orthorhombic Sc-Pt-Al compound ScPtAl2 in #63; r²SCAN; bulk modulus 124 GPa
W4B3 in C2/m; r²SCAN; bulk modulus 331 GPa
hexagonal Co-Ru compound CoRu3 in #194; r²SCAN; bulk modulus 288 GPa
rhombohedral thulium nitride (Tm3N2) in #166; r²SCAN+D4; bulk modulus 117 GPa
tetragonal strontium copper silicide (SrCu9Si4) in #140; r²SCAN; bulk modulus 136 GPa
cubic dysprosium sulfide (DyS) in #225; r²SCAN; bulk modulus 106 GPa
orthorhombic Sr-Ga compound Sr2Ga in #62; r²SCAN+rVV10; bulk modulus 20 GPa
La3TiO in Pm-3m; GGA-PBEsol; bulk modulus 66 GPa
Sm2Pt9Al3 in C2/c; r²SCAN; bulk modulus 179 GPa
orthorhombic Ce-Ga compound CeGa4 in #74; r²SCAN; bulk modulus 70 GPa
orthorhombic LiInTeS in #24; r²SCAN+rVV10; bulk modulus 35 GPa
monoclinic CaFe2(PO4)2 in #14; r²SCAN+U; bulk modulus 89 GPa
tetragonal Nb-Au compound Nb3Au2 in #139; r²SCAN+rVV10; bulk modulus 194 GPa
tetragonal zirconium gold antimonide (Zr2AuSb3) in #115; r²SCAN; bulk modulus 102 GPa
HfZr3BN3 in Pm-3m; r²SCAN; bulk modulus 239 GPa
Tl2GeTe5 in P4/mbm; r²SCAN+rVV10; bulk modulus 26 GPa